Relaxed structures from a DFT study of the reaction NiCp(NO)* → Ni(cyclo[CCHCHCHCH])(NO)* + H* on Si-terminated NiSi2(111) precovered with 2.6 N(CH3)2 per nm²

They can include metastable forms and reference structures, such as a clean host or a free molecule. Learned potentials proposed many of the starting structures, and made any amorphous part.

A slab (C6H18N3Ni36Si72), relaxed in rev-vdW-DF2 with the first 54 atoms held:
135
Lattice="11.5344 0 0 -5.7672 9.9891 0 0 0 30" pbc="T T F"
Si 0 2.22 6
Si 3.845 2.22 6
Si 7.69 2.22 6
Si -1.922 5.55 6
Si 1.922 5.55 6
Si 5.767 5.55 6
Si -3.845 8.879 6
Si 0 8.879 6
Si 3.845 8.879 6
Ni 1.922 1.11 6.785
Ni 5.767 1.11 6.785
Ni 9.612 1.11 6.785
Ni 0 4.44 6.785
Ni 3.845 4.44 6.785
Ni 7.69 4.44 6.785
Ni -1.922 7.769 6.785
Ni 1.922 7.769 6.785
Ni 5.767 7.769 6.785
Si 0 0 7.57
Si 3.845 0 7.57
Si 7.69 0 7.57
Si -1.922 3.33 7.57
Si 1.922 3.33 7.57
Si 5.767 3.33 7.57
Si -3.845 6.659 7.57
Si 0 6.659 7.57
Si 3.845 6.659 7.57
Si 1.922 1.11 9.139
Si 5.767 1.11 9.139
Si 9.612 1.11 9.139
Si 0 4.44 9.139
Si 3.845 4.44 9.139
Si 7.69 4.44 9.139
Si -1.922 7.769 9.139
Si 1.922 7.769 9.139
Si 5.767 7.769 9.139
Ni 0 0 9.924
Ni 3.845 0 9.924
Ni 7.69 0 9.924
Ni -1.922 3.33 9.924
Ni 1.922 3.33 9.924
Ni 5.767 3.33 9.924
Ni -3.845 6.659 9.924
Ni 0 6.659 9.924
Ni 3.845 6.659 9.924
Si 0 2.22 10.709
Si 3.845 2.22 10.709
Si 7.69 2.22 10.709
Si -1.922 5.55 10.709
Si 1.922 5.55 10.709
Si 5.767 5.55 10.709
Si -3.845 8.879 10.709
Si 0 8.879 10.709
Si 3.845 8.879 10.709
Si -1.891 3.309 12.274
Si 1.953 3.307 12.278
Si 5.795 3.311 12.28
Si -3.816 6.642 12.277
Si 0.03 6.644 12.275
Si 3.875 6.642 12.277
Si -5.737 9.971 12.286
Si -1.895 9.969 12.283
Si 1.95 9.971 12.28
Ni 1.953 5.528 13.048
Ni 3.874 8.859 13.05
Ni 0.035 2.204 13.053
Ni 3.875 2.198 13.054
Ni 7.721 2.202 13.052
Ni -1.892 5.53 13.051
Ni 5.8 5.531 13.054
Ni -3.813 8.854 13.053
Ni 0.03 8.86 13.057
Si 9.649 1.091 13.85
Si 1.954 7.749 13.849
Si 1.955 1.083 13.86
Si 5.799 1.093 13.854
Si 0.033 4.414 13.854
Si 3.882 4.415 13.853
Si 7.718 4.417 13.852
Si -1.889 7.753 13.855
Si 5.798 7.753 13.856
Si -1.872 5.52 15.43
Si 1.976 5.505 15.427
Si 0.054 2.18 15.467
Si 3.895 2.179 15.488
Si 7.742 2.193 15.46
Si 5.825 5.516 15.464
Si -3.796 8.844 15.485
Si 0.051 8.86 15.466
Si 3.892 8.855 15.454
Ni 1.968 1.075 16.134
Ni 5.831 1.083 16.121
Ni 9.668 1.08 16.124
Ni 3.898 4.408 16.143
Ni 7.748 4.416 16.131
Ni -1.865 7.739 16.142
Ni 1.971 7.726 16.143
Ni 5.814 7.741 16.146
Ni 0.051 4.407 16.154
Si -1.886 3.293 16.884
Si 1.982 3.283 16.904
Si -3.792 6.631 16.911
Si 0.044 6.62 16.852
Si 3.89 6.632 16.86
Si 1.97 9.969 16.906
Si 5.79 3.292 17.009
Si -5.713 9.928 17.023
Si -1.904 9.964 17.014
N -1.793 9.949 18.75
N 11.52 0.008 18.763
H 0.12 2.117 18.804
N 5.897 3.349 18.753
H -0.361 8.398 18.796
H 7.365 1.835 18.856
H 2.529 1.454 19.059
H 4.42 4.822 19.061
H 5.709 7.918 19.09
C -0.214 1.279 19.436
C 7.005 2.7 19.433
C -0.755 9.202 19.435
C 3.309 0.919 19.614
H 7.86 3.393 19.583
C 5.314 4.416 19.553
C 5.521 8.854 19.631
H 10.255 1.449 19.689
H 6.034 5.244 19.716
H 0.094 9.852 19.728
H 4.027 1.664 20.008
H 4.479 8.837 20.009
H -1.165 8.735 20.349
H 0.37 1.309 20.373
H 6.68 2.339 20.426
H 2.841 0.399 20.471
H 5.021 4.024 20.543
H 6.198 8.898 20.505
